Simulation summary

Formula & Case & Theory & Remark & Result \\
\hline
Ga-site W with added H close to the a-HfO$_{2}$/a-InGa$_{3}$Zn$_{2}$O$_{8}$ interface & 5.8 Å into the a-InGa$_{3}$Zn$_{2}$O$_{8}$ from interface 1 & TASK & one site in one model; the glass itself may hold the carrier; includes a wider rearrangement of the stack; the same calculation in HSE06 missed its lab check & transition level above valence band of amorphous InGa3Zn2O8 (+4/+3) 2.19 eV \\
V_O–N complex near the a-Al$_{2}$O$_{3}$/a-InGa$_{3}$Zn$_{2}$O$_{8}$ interface & 1.1 Å into the a-InGa$_{3}$Zn$_{2}$O$_{8}$ from interface 1 & HISS & one site in one model; a metastable level in HSE06; the same calculation in HSE06 missed its lab check & transition level above valence band of amorphous InGa3Zn2O8 (0/-1) 2.34 eV \\